Computed values

HSE06-D3(BJ) on r2SCAN+rVV10 geometries gives one N atom on free-standing graphene with a Stone-Wales defect (where it lands) (remark: bonds of the sheet break open) a total magnetic moment μ_tot (spin contribution) of 1 μ_B.
HSE06 predicts that C on O's site with added H near the interface of amorphous Al2O3 on amorphous InGaZn4O7 (6.6 Å into the amorphous InGaZn4O7 from interface 1) (remark: one site in one model; the passivant doesn't stay bonded at the defect; its depth differs with its charge) has a net spin magnetic moment in charge state +7 of 0.00 μ_B.
HSE06 gives the Ga_Al substitutional defect near the Al2O3/Al0.25Ga0.75N(0001) interface (1.7 Å deep in a-Al2O3 on Ga-face Al0.25Ga0.75N (0001), interface 1, 5 O neighbours) (remark: one site in one model) a net spin magnetic moment in charge state 0 of 0.00 μ_B, a nearest-neighbour distance of the Ga atom (Ga–O), q = 0 of 1.830 Å and an IAO charge of the Ga atom, charge state 0 of 1.17 e.
HSE06 gives an N vacancy near the interface of SiO2 on Si3N4 (model 2) (0.4 Å into the amorphous SiO2 from interface 2, at a site bonded to 3 Si) (remark: one site in one model; the defect moves or rebonds away from this site) a net spin magnetic moment in charge state 0 of 1 μ_B, a R_min(Si-Si) across the vacancy (charge 0) of 3.14 Å and a largest Hirshfeld-projected spin on any one atom, an Si atom, charge state 0 of 0.59 μ_B.
HSE06 predicts that interstitial Si near the interface of Si4O5N2 on Si(001) (4.4 Å into the amorphous Si4O5N2 from interface 1, bonded to 1 N + 1 O at charge +2, bonded to 1 H + 1 N + 1 O + 1 Si at charge 0) (remark: one site in one model) has a net spin magnetic moment in charge state +2 of 0.00 μ_B, a nearest-neighbour distance of the Si atom (Si–O), q = +2 of 1.874 Å and an IAO charge of the Si atom, charge state +2 of 0.78 e.
HSE06 gives Ga on Si's site near the interface of Si3N4 on the polar faces of Al0.25Ga0.75N (5.6 Å into the amorphous Si3N4 from interface 1, the metal face, (0001), of Al0.25Ga0.75N against Si3N4, at a site bonded to 4 N) (remark: one site in one model) a net spin magnetic moment in charge state 0 of 1 μ_B, a nearest-neighbour distance of the Ga atom (Ga–N), q = 0 of 1.800 Å, an IAO charge of the Ga atom, charge state 0 of 0.94 e and a largest Hirshfeld-projected spin on any one atom, an N atom, charge state 0 of 0.67 μ_B.
HSE06 gives B on Si's site with added H near the interface of pseudomorphic Si0.75Ge0.25 on Si(001) (7.6 angstroms inside the Si0.75Ge0.25 from interface 1) (remark: one site in one model; the passivant doesn't stay bonded at the defect) a net spin magnetic moment in charge state -1 of 1 μ_B and a largest Hirshfeld-projected spin on any one atom, an H atom, charge state -1 of 0.16 μ_B.
HSE06 predicts that an In vacancy near the Al2O3/As-terminated In0.5Ga0.5As(001) interface (2.3 Å into the In0.5Ga0.5As from interface 2, lower As-terminated (001) In0.5Ga0.5As surface against Al2O3, 4 As nearest neighbours) (remark: one site in one model; the defect moves or rebonds away from this site) has a net spin magnetic moment in charge state 0 of 1 μ_B, a R_min(As-As) across the vacancy (charge 0) of 2.48 Å and a largest Hirshfeld-projected spin on any one atom, an Ga atom, charge state 0 of 0.36 μ_B.
HSE06 predicts that an O vacancy with added 2 H near the interface of orthorhombic Hf0.5Zr0.5O2(100) on amorphous SiO2 (1.8 Å into the orthorhombic Hf0.5Zr0.5O2 from interface 1) (remark: one site in one model) has a net spin magnetic moment in charge state +1 of 1 μ_B and a largest Hirshfeld-projected spin on any one atom, an H atom, charge state +1 of 0.25 μ_B.
HSE06 gives an O vacancy near the HfO2/Ga-terminated GaAs(001) interface (4.4 Å into the amorphous HfO2 from interface 2, the lower cation-terminated (001) face of GaAs against HfO2, at a site bonded to 3 Hf) (remark: one site in one model) a net spin magnetic moment in charge state +1 of 1 μ_B, a R_min(Hf-Hf) across the vacancy (charge +1) of 3.29 Å and a largest Hirshfeld-projected spin on any one atom, an Hf atom, charge state +1 of 0.29 μ_B.
HSE06 gives interstitial hydrogen near the interface between HfO2 and Ge(001) (0.2 Å into the amorphous HfO2 from interface 1, the upper (001) face of Ge against HfO2, bonded to 1 O at charge +1, bonded to 1 O at charge -1) (remark: one site in one model; the H stays a proton, with its electrons on the stack's own atoms) a net spin magnetic moment in charge state -1 of 0.00 μ_B, a nearest-neighbour distance of the H atom (H–O), q = -1 of 0.966 Å and an IAO charge of the H atom, charge state -1 of 0.39 e.
rev-vdW-DF2 on r2SCAN+rVV10 geometries gives one H atom on free-standing monolayer h-BN with a four-atom hole (one N and its three neighbours) whose 6 rim atoms each carry one H (at the transition state for permeation) (remark: changing places with one of the sheet's atoms may be far easier) a total magnetic moment μ_tot (spin contribution) of 1 μ_B.
HSE06 gives In-site W near the a-HfO2/a-In3GaZn2O8 interface (z = 0.7 Å into a-In3GaZn2O8 (z = 0 at interface 2), bonding neighbors: 6 O) (remark: one site in one model) a net spin magnetic moment in charge state +3 of 0.00 μ_B, a nearest-neighbour distance of the W atom (W–O), q = +3 of 1.777 Å and an IAO charge of the W atom, charge state +3 of 2.01 e.
HSE06 gives phosphorus substituting for silicon with added hydrogen close to the interface between Si2N2O and Si(001) (at a depth of 3.5 Å in the Si from interface 1) (remark: one site in one model) a net spin magnetic moment in charge state 0 of 0.00 μ_B.
HSE06 predicts that Ti_W in free-standing monolayer 2H-WS2 under 2% biaxial tensile strain (remark: such sites, shapes and spins missed their lab check) has a μ_spin, net, at charge +1 of 1 μ_B, a shortest Ti–S interatomic distance at charge +1 of 2.43 Å, a Bader charge of the Ti atom in charge state +1 of 1.75 e, a shortest Ti–S interatomic distance at charge 0 of 2.43 Å, a Bader charge of the Ti atom in charge state 0 of 1.73 e and a μ_spin, net, at charge -1 of 1 μ_B.
HSE06 gives interstitial hydrogen near the interface between Al2O3 and Ge(001) (0.2 Å into the Ge from interface 1, the upper (001) face of Ge against Al2O3, bonded to 1 O at charge +1, bonded to 1 Ge at charge -1) (remark: one site in one model) a net spin magnetic moment in charge state -1 of 0.00 μ_B, a nearest-neighbour distance of the H atom (H–Ge), q = -1 of 1.526 Å and an IAO charge of the H atom, charge state -1 of -0.06 e.
HSE06 predicts that an O vacancy with added NH near the interface of SiO2 on Si(001) (model 2) (at a depth of 0.8 Å in the Si from interface 1) (remark: one site in one model) has a net spin magnetic moment in charge state 0 of 0.00 μ_B.
HSE06 predicts that an O vacancy with added 2 H near the interface of amorphous Al2O3 on amorphous SiO2 (2.6 Å into the amorphous Al2O3 from interface 1) (remark: one site in one model) has a net spin magnetic moment in charge state 0 of 0.00 μ_B.
RPBE-D3(0) on r2SCAN+rVV10 geometries gives isolated O2 molecule on an unsupported h-BN monolayer containing a 13-atom pore (three rings around one B) with one H on each of the 9 rim atoms (physisorbed) a total magnetic moment μ_tot (spin contribution) of 2 μ_B.
RPBE-D3(0) on r2SCAN+rVV10 geometries gives one F atom on free-standing monolayer h-BN with a 21.8° tilt boundary of pentagons and heptagons, with N-N bonds (the relaxed defect's two sides differ, and one is called the upper, at the transition state for passing through) (remark: bonds of the sheet break open) a total magnetic moment μ_tot (spin contribution) of 1 μ_B.
HSE06 predicts that an interface-adjacent O vacancy for o-HfO2(100) on a-SiO2 (z = 2.1 Å into a-SiO2 (z = 0 at interface 2), bonding neighbors: 2 Si) (remark: one site in one model) has a net spin magnetic moment in charge state +1 of 1 μ_B, a R_min(Si-Si) across the vacancy (charge +1) of 2.82 Å and a largest Hirshfeld-projected spin on any one atom, an Si atom, charge state +1 of 0.33 μ_B.
HSE06 predicts that oxygen interstitial near the heterointerface of an amorphous HfO2 film on amorphous InGaZnO4 (1.1 Å inside amorphous InGaZnO4 from interface 1, 1×Hf + 1×O + 1×Zn bonding in charge state +2, 2×In + 1×Zn in charge state -2) (remark: one site in one model) has a net spin magnetic moment in charge state +1 of 1 μ_B, a minimum bond length at the O atom (O–O bond), charge state +1 of 1.298 Å, an IAO charge of the O atom, charge state +1 of -0.19 e and a largest Hirshfeld-projected spin on any one atom, an O atom, charge state +1 of 0.55 μ_B.
HSE06+D3(BJ) gives an interstitial H defect in the near-interface region of an amorphous HfO2/monolayer WS2 stack (0.4 Å inside 1L WS2 from interface #1, 1 O neighbours at charge +1, 1 Hf neighbours at charge -1) (remark: one site in one model; its depth differs with its charge) a net spin magnetic moment in charge state -1 of 0.00 μ_B, a nearest-neighbour distance of the H atom (H–Hf), q = -1 of 1.916 Å and an IAO charge of the H atom, charge state -1 of -0.38 e.
HSE06 gives phosphorus vacancy in the vicinity of the interface between a pseudomorphic In0.5Ga0.5As layer and InP(001) (in InP, 5.2 Å from interface 1, bonded to 4 In atoms) (remark: one site in one model) a net spin magnetic moment in charge state +3 of 0.00 μ_B and a R_min(In-In) across the vacancy (charge +3) of 5.10 Å.
HSE06 gives a Si vacancy near the interface of Al2O3 on Si(001) (3.0 Å into the Si from interface 2, the lower (001) face of Si against Al2O3, at a site bonded to 4 Si) (remark: one site in one model) a net spin magnetic moment in charge state +2 of 0.00 μ_B and a R_min(Si-Si) across the vacancy (charge +2) of 2.76 Å.
HSE06 gives a Ga vacancy near the HfO2/GaN(0001) interface (3.5 Å deep in GaN from interface 1, the Ga-polar (0001) face of GaN in contact with HfO2, 4-fold N coordinated) (remark: one site in one model; a broken-symmetry spin state) a net spin magnetic moment in charge state 0 of 1 μ_B, a R_min(N-N) across the vacancy (charge 0) of 3.59 Å and a largest Hirshfeld-projected spin on any one atom, an N atom, charge state 0 of 0.77 μ_B.
HSE06 predicts that a •As≡Ga2Al dangling bond with an added H, near the Al2O3/GaAs(001) interface with As termination (interface 2: GaAs(001)/Al2O3, lower GaAs face, As termination, 1.0 Å into GaAs) (remark: one site in one model) has a net spin magnetic moment in charge state 0 of 0.00 μ_B.
HSE06 gives V_N near the interface of coherently strained Al0.5Ga0.5N on GaN(0001) (1.5 Å into Al0.5Ga0.5N from interface 2, N-face (000-1) GaN against Al0.5Ga0.5N, site bonded to 2 Al + 2 Ga) (remark: one site in one model) a net spin magnetic moment in charge state +1 of 0.00 μ_B and a R_min(Ga-Ga) across the vacancy (charge +1) of 3.07 Å.
HSE06 gives interstitial O near the interface of monoclinic ZrO2(001) on amorphous SiO2 (4.1 Å into the amorphous SiO2 from interface 1, bonded to 2 Si at charge 0, bonded to 2 Si at charge -2) (remark: one site in one model; the defect moves or rebonds away from this site) a net spin magnetic moment in charge state -1 of 1 μ_B, a nearest-neighbour distance of the O atom (O–Si), q = -1 of 1.597 Å, an IAO charge of the O atom, charge state -1 of -0.93 e and a largest Hirshfeld-projected spin on any one atom, an O atom, charge state -1 of 0.83 μ_B.
HSE06 predicts that a V_N–O complex near the Al2O3/GaN(0001) interface (0.9 Å deep in GaN, interface 2, N-face (000-1) GaN/Al2O3) (remark: one site in one model) has a net spin magnetic moment in charge state -1 of 0.00 μ_B, a nearest-neighbour distance of the O atom (O–Al), q = -1 of 1.785 Å and an IAO charge of the O atom, charge state -1 of -0.83 e.
HSE06 predicts that oxygen interstitial near the heterointerface of an amorphous Al2O3 film on amorphous InGa3Zn2O8 (1.9 Å into the amorphous InGa3Zn2O8 from interface 1, bonded to 2 Ga + 1 Zn at charge +1, bonded to 1 Ga + 1 In + 1 Zn at charge -2) (remark: one site in one model; the defect moves or rebonds away from this site) has a net spin magnetic moment in charge state -2 of 0.00 μ_B, a nearest-neighbour distance of the O atom (O–Ga), q = -2 of 1.788 Å and an IAO charge of the O atom, charge state -2 of -0.99 e.
HSE06 predicts that a vacant Si site near the interface of SiO2 on 4H-SiC(1-100) (interface 1, 2.8 Å deep in SiC (4H polytype), site with C coordination number 4) (remark: one site in one model; the defect moves or rebonds away from this site) has a net spin magnetic moment in charge state +1 of 1 μ_B, a R_min(C-C) across the vacancy (charge +1) of 1.57 Å and a largest Hirshfeld-projected spin on any one atom, an C atom, charge state +1 of 0.49 μ_B.